First-principles data

According to SG4, monoclinic YSn intermetallic [P2<sub>1</sub>/m] has a calculated energy band gap of 0.00 eV.

At the LDA level, cubic MgZn<sub>3</sub>Se<sub>4</sub> (magnesium zinc selenide) [P-43m] shows a hole effective mass m<sub>h</sub>* harmonically averaged over directions of 0.268 m₀, a modulus of rigidity (Hill average) of 25.45 GPa, a VRH-averaged elastic modulus E of 67.58 GPa, a stiffness matrix element C11 of 86.47 GPa and a stiffness matrix element C12 of 54.88 GPa.

According to r2SCAN, tetragonal LaLu<sub>2</sub>In intermetallic [P4/mmm] has a calculated energy band gap of 0.00 eV.

According to r2SCAN, orthorhombic InAl<sub>3</sub>PAs<sub>3</sub> [Pmm2] has a cell length a of 4.050 Å, a length of lattice vector b of 4.050 Å, a c-axis lattice parameter of 11.47 Å, a crystallographic density D<sub>x</sub> of 3.985 g/cm³, a mean NN distance of 2.458 Å and a shortest bond length from As to its first coordination sphere of 2.451 Å.